Simulation summary

Within rev-vdW-DF2, InSiS3 (space group C2/m) is found to have a computed smallest direct gap of 1.385 eV.